DFT results

r2SCAN on r2SCAN+rVV10 geometries predicts that reacted ClF3 (split into Cl (on Ru) and 3 × F (on Ru)) on Ru(0001)-(2×2) with 0.25 ML of O in hcp sites (coverage 0.99 per nm²) (remark: other products may be lower) has a work function with the adsorbate of 6.27 eV.
r2SCAN on r2SCAN+rVV10 geometries predicts that adsorbed atomic S on clean Ir(111) (coverage 0.98 per nm²) has a work function with the adsorbate of 5.47 eV.